Simulation summary

formula	symmetry	functional	remark	energy of mixing ΔE_mix (reference states: MgTiO3 and GeTiO3, both in space group R-3) [meV atom⁻¹]
Ge1 Mg1 O6 Ti2	R3	WC	doubtful: it includes the strain energy of another functional's geometry	67.20